Calculations on Hf3GeO8 (Pca21) (compare: mixture) with RPBE against the same mixture yield a RPBE reaction energy for formation from the competing phases of 26 meV atom⁻¹. With DFT-r2SCAN, we obtain for RbICl2 (R-3m) a theoretical density of 3.48 g/cm3, an E_hull (compound itself excluded from the hull) of 24 meV atom⁻¹ and an E_coh per atom of 2.40 eV atom⁻¹. Calculations on ThOF2 (thorium oxyfluoride) (#11) with DFT-r2SCAN yield an average volume per atom of 15.8 Å3/atom. Calculations on Cs2FeO5P (#9) with r2SCAN+U yield a magnetic moment of 0.00 Bohr magnetons per atom.